[GGA-PBEsol] Ca3PbS4 (Pm-3m) (remark: doubtful): energy relative to the composition-weighted average of CaS and PbS in their Fm-3m forms = 11.56 meV atom⁻¹